First-principles data

According to HISS, tetragonal CuZr2As4 (#115) (under biaxial strain of +1.5% in the (001) plane) has an electronic DOS in a window of about ±0.2 eV centered on the Fermi energy of 0.148 states/eV per atom, a ΔE vs. the undeformed cell of 5.207 meV/atom and an average in-plane stress (tensile positive) of 2.986 GPa. At the MACE-MPA-0 (machine-learned potential) level, hexagonal InAg5 (#189) shows a lowest ω_opt(Γ) (< 0 if imaginary) of 57.11 cm-1.